BLYP predicts that ordered MgCd<sub>0.5</sub>Zn<sub>0.5</sub>SO (Pm) (remark: doubtful: it includes the strain energy of another functional's geometry) has an energy of formation of -1.6 eV per atom.
MACE-MPA-0 (machine-learned potential) gives AuCuSn8 (C222) an energy of formation of 0.0 eV per atom.
revTPSS gives W2Mo2TeS3Se4 (Pm) (remark: doubtful: it includes the strain energy of another functional's geometry) an energy of formation of -0.7 eV per atom.
PET-OMat-S (machine-learned potential) gives MnNiTe<sub>4</sub>Zr<sub>12</sub> (P-62m) an energy of formation of -0.5 eV per atom.